DD-PBE0 on HSE06 geometries predicts that the Li-Si pair (Li_Zn–Si_Ga) in indium gallium zinc oxide (InGaZnO₄) (P2/m) (Ga and Zn ordered in rows, charge +1, spin 1/2, about C1 symmetry, nucleus: Zn with 4 O at 1.97 to 2.03 Å, 2.03 Å from the atom with the most spin) (remark: the isotropic part lacks core polarization) has an isotropic hyperfine coupling constant of ⁶⁷Zn of -13.6 MHz and a Zn-67 anisotropic HFCC A_dip (A∥ = A_iso + 2A_dip) of -0.75 MHz. PBEsol on HSE06 geometries gives the N-vacancy pair (N_O–v_O) in wurtzite zinc monoxide (P6₃mc) (charge +2, spin 1/2, about Cs symmetry, nucleus: Zn with 3 O at 1.95 to 1.97 Å and 1 N at 2.06 Å, 2.06 Å from the atom with the most spin, mean of 2 alike) (remark: the isotropic part lacks core polarization) an isotropic hyperfine coupling constant of ⁶⁷Zn of -4.90 MHz and a Zn-67 anisotropic HFCC A_dip (A∥ = A_iso + 2A_dip) of 6.77 MHz.